Computed values

Q: What does HSE06 give for orthorhombic Li5CrI8 (Cmmm)?
A: The theoretical band gap is 2.05 eV.

Q: What does HSE06 give for trigonal Ac2PH2Cl (P-3m1)?
A: The theoretical band gap is 2.23 eV.

Task: estimate the r2SCAN result for rhombohedral BaPt4CuSn2 (R-3m).
Answer: theoretical band gap 0.00 eV

Q: What does r2SCAN give for tetragonal ordered Hf0.5Zr1.5Ni (P4mm)?
A: The theoretical band gap is 0.00 eV.

Task: estimate the GW (G0W0 from r²SCAN) result for rhombohedral Sr3ZnPtO6 (R-3c).
Answer: theoretical band gap 4.70 eV

Q: What does HSE06 give for monoclinic Y2Co2Ge2C (C2/m)?
A: The theoretical band gap is 0.00 eV.

Task: estimate the HSE06 result for rhombohedral Ra2YbMoO6 (R-3m).
Answer: theoretical band gap 0.40 eV

Task: estimate the HSE06 result for tetragonal ordered AuIn0.5Ga0.5Te2 (I-4).
Answer: theoretical band gap 0.19 eV

Q: What does HSE06 give for hexagonal YbHgSn (P6_3mc)?
A: The theoretical band gap is 0.00 eV.

Task: estimate the HSE06 result for Al2P2Se6 (R3).
Answer: theoretical band gap 1.11 eV

Q: What does HSE06 give for monoclinic Cs3NpBr6 (P2_1/c)?
A: The theoretical band gap is 3.80 eV.

Q: What does HSE06 give for monoclinic BaGa2Ge2O8 (P2_1/c)?
A: The theoretical band gap is 5.32 eV.

Q: What does r2SCAN give for Mo3Cr (Fm-3m)?
A: The theoretical band gap is 0.00 eV.

Q: What does HSE06 give for tetragonal PaI4Cl (I4/m)?
A: The theoretical band gap is 2.24 eV.

Task: estimate the HSE06 result for monoclinic TcH2Br6 (C2/c).
Answer: theoretical band gap 2.41 eV

Q: What does HSE06 give for orthorhombic BaSm2O4 (Pnma) (remark: 4f levels left out)?
A: The theoretical band gap is 4.62 eV.

Q: What does r2SCAN give for trigonal Zr2CoCuGe2 (P3m1)?
A: The theoretical band gap is 0.00 eV.

Task: estimate the HSE06 result for monoclinic YUS4 (C2/m).
Answer: theoretical band gap 2.21 eV

Q: What does HSE06 give for rhombohedral Ba3InCmS6 (R-3c)?
A: The theoretical band gap is 3.38 eV.

Task: estimate the r2SCAN result for rhombohedral Sr2ZnSbO6 (R-3).
Answer: theoretical band gap 0.00 eV

Q: What does HSE06 give for CuScTe2 (P3m1)?
A: The theoretical band gap is 0.83 eV.

Q: What does r2SCAN give for orthorhombic CaCu3O4 (Cmmm)?
A: The theoretical band gap is 0.65 eV.

Task: estimate the HSE06 result for triclinic Cu(C2SO4F3)2·4H2O (P-1).
Answer: theoretical band gap 4.63 eV

Task: estimate the HSE06 result for rhombohedral RbBiCo2Cl8 (R-3).
Answer: theoretical band gap 4.07 eV